Computed values

At the r²SCAN level, an O atom (bonded to 1 In, 1 Ga and 2 Zn; to 1 In and 3 Zn without the defect; 2.91 Å from the defect) at an O vacancy holding one H (charge -1; as H on metal; the missing O was bonded to 2 In, 1 Ga and 1 Zn; nearest metals In at 1.3 Å, In at 2.1 Å, Ga at 2.3 Å, Zn at 2.7 Å and Ga at 3.4 Å) in amorphous InGaZnO4 (cooled at 3 K/ps) (remark: such values missed their lab check; a learned potential made the glass; metals trap two of the electrons, and in HSE06 such forms are almost never as stable as charge +1) shows a ¹⁷O quadrupolar coupling constant C_Q of 2.50 MHz and an EFG asymmetry parameter η of 0.77.